Simulation summary

According to OFR2, titanium dichloride (Fmm2) (remark: doubtful) has an effective mass of electrons of 1.16 m_0.

At the mBEEF level, xenon difluoride (I4/mmm) shows an effective mass of electrons of 1.66 m_0.

At the r2SCAN+rVV10 level, Sn3Br4I2 (P-3m1) ((0001)-plane biaxial strain: +2%, cell clamped out of plane) shows an effective mass of electrons of 0.58 m_0.

According to r2SCAN+D3(BJ), Mo3S4Se2 (Cm) (remark: doubtful) has an effective mass of electrons of 0.65 m_0.

At the DFT (PBEsol) level, ordered CuI0.75Cl0.25 (P-43m) (biaxially strained by -1.5% in the (001) plane) shows an effective mass of electrons of 0.16 m_0.

According to LMBJ, K4Au2PBi (Amm2) (uniaxial [100] strain of +2%) has an effective mass of electrons of 0.49 m_0.

At the DFT (PBEsol) level, calcium hexafluorotitanate (Fm-3m) (biaxially strained by +2% in the (001) plane) (remark: doubtful: the result may have an error that comes from the set-up or the analysis) shows an effective mass of electrons of 4.57 m_0.

At the DFT (r2SCAN) level, CuNbO3 (R-3) shows an effective mass of electrons of 2.50 m_0.

According to GLLB-SC, Li9BiSb2 (Immm) ((001)-plane biaxial strain: +1.5%, cell clamped out of plane) (remark: doubtful) has an effective mass of electrons of 0.35 m_0.

At the DFT (r2SCAN) level, NaCrSe2 (P-3m1) shows an effective mass of electrons of 0.45 m_0.

According to hybrid DFT (HSE06), K2LiGaF6 (Fm-3m) (at 5 GPa) has an effective mass of electrons of 0.65 m_0.

At the DFT (r2SCAN) level, Ti2Au2AlTl (P-4m2) (remark: doubtful) shows an effective mass of electrons of 0.74 m_0.

According to hybrid DFT (HSE06), ZrMoWO8 (Cm) (uniaxial [010] strain of -1.5%) has an effective mass of electrons of 0.87 m_0.

According to HSEsol, magnesium aluminum oxide (R3m) (uniaxial strain ∥ [11-20]: -3.6%, transverse dimensions constant) has an effective mass of electrons of 0.45 m_0.

According to DFT (r2SCAN), Ga5AlP2As4 (Pmm2) ([010], [001] shear strain component = +5.4%) has an effective mass of electrons of 0.18 m_0.

According to SG4, POF (P21) (uniaxial [001] strain of +3.6%) (remark: doubtful: the cell may not be fully relaxed) has an effective mass of electrons of 1.52 m_0.

According to rSCAN, CsOsF6 (R-3m) (remark: doubtful) has an effective mass of electrons of 5.67 m_0.

At the DFT (r2SCAN) level, Sc3BiTe5Se (P21/m) shows an effective mass of electrons of 0.72 m_0.

According to DFT (r2SCAN), chalcopyrite copper aluminium diselenide (I-42d) (uniaxial [001] strain of +1%) has an effective mass of electrons of 0.15 m_0.

At the DFT (r2SCAN) level, Al4ZrGeS10 (Amm2) (remark: doubtful) shows an effective mass of electrons of 0.91 m_0.

At the DFT (LDA) level, KCN (R3m) shows an effective mass of electrons of 0.83 m_0.

At the r2SCAN+D4 level, Cu2InAlO4 (P2/m) (+1% biaxial strain in the (100) plane) shows an effective mass of electrons of 0.56 m_0.

According to DFT (r2SCAN), yttrium disulfide (P21/c) has an effective mass of electrons of 0.39 m_0.

At the TM level, ordered Mg0.25Cd0.5Hg0.25Se (P3m1) shows an effective mass of electrons of 0.08 m_0.

At the DFT (PBEsol) level, Na4BaAs2 (R-3m) (+2% biaxial strain in the (10-10) plane) shows an effective mass of electrons of 0.07 m_0.

At the DFT (PBEsol) level, LiScPb2O6 (P-31m) shows an effective mass of electrons of 0.31 m_0.

According to vdW-DF, paraelectric LN (remark: doubtful) has an effective mass of electrons of 0.58 m_0.

According to rVV10, C4H5IN2O (P-1) (biaxially strained by -3% in the (010) plane) (remark: doubtful) has an effective mass of electrons of 1.33 m_0.

At the SOGGA11 level, ordered Sc0.4In0.2Ga0.4N (I4mm) shows an effective mass of electrons of 0.30 m_0.

At the DFT (PBEsol) level, α-AgGaO2 (R-3m) (+2.25% biaxial strain in the (0001) plane, other dimensions held) shows an effective mass of electrons of 0.31 m_0.

According to WC, ordered AgIn0.5Ga0.5O2 (P-3m1) has an effective mass of electrons of 0.29 m_0.

According to LMBJ, Li2YScTe4 (P2/m) (remark: doubtful) has an effective mass of electrons of 0.48 m_0.